First-principles data

4H-SiC (space group P63mc), Cl on C's site next to interstitial N, 4H polytype, charge 0, Cs symmetry by DFT-r2SCAN → average distance between the defect N atom and 2 neighboring Si atoms 1.695 Å, total spin moment m_spin 0 μB
diamond cubic silicon, defect pair of a germanium substitutional and a nitrogen interstitial, q = -1, point group C1 by RPBE at r²SCAN's lattice → ⟨d(N–Si)⟩ (defect N, 2 neighbors, 64-site cell, 1 k-point) 1.667 Å
low quartz (silica), defect pair of nitrogen replacing oxygen and a copper interstitial, q = +2, point group C1 by HSE06 at r²SCAN's lattice → average distance between the defect N atom and 2 neighboring Si atoms 1.762 Å
sinoite (disilicon dinitride oxide), defect pair of nitrogen on the oxygen site and an oxygen-site vacancy, Cs geometry, charge q = -1 by DFT-r2SCAN (remark: the structure may be metastable in r2SCAN) → average distance between the defect N atom and 2 neighboring Si atoms 1.623 Å, total spin moment m_spin 0 μB